First-principles data

ZnFe(PO₄)₂ (space group P2₁/m); r2SCAN+U; 1D u_rms(Zn) at 298 K: 0.095 angstrom; 1D u_rms(Fe) at 298 K: 0.080 angstrom; 1D u_rms(P) at 298 K: 0.077 angstrom; 1D u_rms(O) at 298 K: 0.096 angstrom
CuScOSe (space group P4/nmm), conduction-band electrons; r2SCAN + SOC (remark: The undoped crystal's own electrons and holes change the coefficient by 10 μV/K or more up to 10¹⁸ per cm³ at 900 K, and the second set's often at heavier doping and lower temperature too. Those values hang on the gap, and on giving electrons and holes the same relaxation time. r2SCAN usually makes a gap too narrow. HSE06 gives these bands a gap of 2.19 eV); maximum power factor per unit relaxation time (PF/τ) at 300 K: 32 ×10¹⁰ W/(m K² s); maximum power factor per unit relaxation time (PF/τ) at 600 K: 60 ×10¹⁰ W/(m K² s); maximum power factor per unit relaxation time (PF/τ) at 900 K: 77 ×10¹⁰ W/(m K² s)
beta-BaCu₄S₃; r2SCAN + SOC (remark: The undoped crystal's own electrons and holes change the coefficient by 10 μV/K or more up to 10¹⁸ per cm³ at 300 K, up to 10¹⁹ at 600 K and up to 10²⁰ at 900 K, and the second set's often at heavier doping and lower temperature too. Those values, of which some even have their sign reversed, hang on the gap, and on giving electrons and holes the same relaxation time. r2SCAN usually makes a gap too narrow. HSE06 gives these bands a gap of 0.88 eV); intrinsic S at 300 K: -56 μV K⁻¹; intrinsic S at 600 K: -31 μV K⁻¹; intrinsic S at 900 K: -27 μV K⁻¹
KSn2(AsO4)3 (space group R-3c); r²SCAN (remark: has imaginary modes; without LO-TO splitting); ω_max(Γ): 1011 1/cm
Gd(SO₄)F (space group Pnma); r²SCAN; enthalpy of formation: -2.70 eV per atom
Pb9TiO11 (space group P4), electrons; HSE06 + SOC; thermoelectric power (TEP) at 600 K with doping of 1e+18 per cubic centimetre: -528 μV K⁻¹; thermoelectric power (TEP) at 600 K with doping of 1e+19 per cubic centimetre: -334 μV K⁻¹; thermoelectric power (TEP) at 600 K with doping of 1e+20 per cubic centimetre: -162 μV K⁻¹; thermoelectric power (TEP) at 600 K with doping of 1e+21 per cubic centimetre: -52 μV K⁻¹
Ce₄O₄S₃ (space group Pbam), temperature: 600 K; r²SCAN; cubic anharmonic force as a percentage of the harmonic force at classical thermal displacements: 21; percentage of the inverse lifetime of heat-carrying phonons due to four-phonon collisions: 9; percentage contribution of tunneling to thermal conductivity: 27
Cs₂PdBi₂ (space group Cmcm); r2SCAN+rVV10 and r2SCAN; frequency ω of the strongest infrared-active mode: 110 1/cm; band strength A of the most intense IR absorption: 32.3 km/mol; summed IR intensity ΣI_IR: 182 km/mol; highest infrared-active longitudinal optical mode frequency: 194 1/cm
Zr₃Ni₄Sb₄ (space group I4̄2m); r²SCAN; volume: 20.1 Å3/atom
AgCuIn₂Se₄ (space group I4̄2m); r2SCAN+rVV10; average phonon frequency: 131 1/cm; Debye temperature from the mean phonon frequency: 251 K; width of the widest forbidden frequency range between phonon bands: 24 1/cm; ZPVE: 24.3 meV atom⁻¹; gravimetric heat capacity at constant volume (298 K): 0.267 J g⁻¹ K⁻¹
AgSn₂As₃ (space group Cc); r2SCAN + SOC (remark: The undoped crystal's own electrons and holes change the coefficient by 10 μV/K or more up to 10¹⁹ per cm³ at 300 K, up to 10²⁰ at 600 K and up to 10²⁰ at 900 K, and the second set's often at heavier doping and lower temperature too. Those values, of which some even have their sign reversed, hang on the overlap, and on giving electrons and holes the same relaxation time. r2SCAN can close a real gap. HSE06 gives these bands a gap of 0.04 eV); thermopower of the undoped material at 300 K assuming DOS-proportional scattering: -35 μV K⁻¹; thermopower of the undoped material at 600 K assuming DOS-proportional scattering: -43 μV K⁻¹; thermopower of the undoped material at 900 K assuming DOS-proportional scattering: -49 μV K⁻¹
DyPdGa (space group Pnma); r²SCAN; plasma frequency along the a axis: 4.2 eV; plasma frequency along the b axis: 4.2 eV; plasma frequency ω_p along c: 3.2 eV
YScS₃ (space group Pnma); r²SCAN; phonon free energy F_ph(50 K): 39 meV atom⁻¹; phonon free energy F_ph(100 K): 36 meV atom⁻¹; phonon free energy F_ph(200 K): 22 meV atom⁻¹; phonon free energy F_ph(298 K): -3 meV atom⁻¹; phonon free energy F_ph(600 K): -120 meV atom⁻¹; phonon free energy F_ph(1000 K): -334 meV atom⁻¹
InSbTe2 (space group R3m); r2SCAN+rVV10; mean phonon frequency ⟨ω⟩ for In atoms: 58 1/cm; mean phonon frequency ⟨ω⟩ for Sb atoms: 84 1/cm; mean phonon frequency ⟨ω⟩ for Te atoms: 80 1/cm
CaLa2GeO6 (space group R-3); r²SCAN; high-frequency dielectric constant: 4.33; ionic contribution to the dielectric constant: 21.7; refraction index: 2.08; optical anisotropy Δn: 0.068; sub-bandgap reflectance: 0.123; electronic dipole polarizability: 16.5 Å³ per formula unit
Mg₂ZnO₃ (space group Cc); r²SCAN; distance to the convex hull: 94 meV atom⁻¹; atomization energy per atom: 4.67 eV per atom; mass per unit volume: 3.79 g/cm^3